Computed values

HfZrVN3 in P3m1 by LDA (remark: doubtful: it includes the strain energy of another functional's geometry) => E_form -1.85 eV per atom
SrNi9As2P3 in P63/mmc, no. 194 by GGA-PBE => E_form -0.59 eV per atom
TlAl2CAs in P4mm, no. 99 by LDA => E_form 0.17 eV per atom
YOI (yttrium oxyiodide) in P4/nmm, no. 129 by r2SCAN+rVV10 (remark: doubtful: it includes the strain energy of another functional's geometry) => E_form -3.21 eV per atom
LiAlSi2N4 in I-4 by PET-OMAD-S+D3(BJ) (machine-learned potential) => E_form -1.40 eV per atom
InGaAlSb3 in Cc, no. 9 by GGA-PBEsol => E_form -0.10 eV per atom
InAlO3 in R-3c, no. 167 by RPBE (remark: doubtful: it includes the strain energy of another functional's geometry) => E_form -1.99 eV per atom
Pb2Pd3Ga in R-3m by PET-MAD-S 1.6 (machine-learned potential) => E_form -0.32 eV per atom
PbGeSSe in Amm2, no. 38 by rev-vdW-DF2 => E_form -0.36 eV per atom
TiMo2B6 in R-3m, no. 166 by SevenNet-l3i5 (machine-learned potential) => E_form -0.60 eV per atom
AgAlSn in I4mm, no. 107 by MACE-MPA-0 (machine-learned potential) => E_form 0.10 eV per atom
HfSiO4 in F-43m by GGA-PBE (remark: doubtful: it includes the strain energy of another functional's geometry) => E_form -3.06 eV per atom [measured: HfSiO4 (hafnon (zircon structure), I41/amd): formation enthalpy -2050.6 kJ/mol (298 K, drop solution calorimetry)]
TiCoNiSi6 in P3m1, no. 156 by PET-OMat-S (machine-learned potential) => E_form -0.37 eV per atom
2H-SnS2 in P-3m1 by LDA => E_form -0.50 eV per atom [measured: formation enthalpy -154 kJ/mol (298 K)]
ordered W0.25Mo0.75N in P-6m2, no. 187 by LDA => E_form -0.78 eV per atom
wurtzite zinc sulfide in P63mc, no. 186 by GGA-PBEsol => E_form -0.82 eV per atom [measured: ZnS (phase not stated): formation enthalpy -202.9 kJ/mol (298 K)]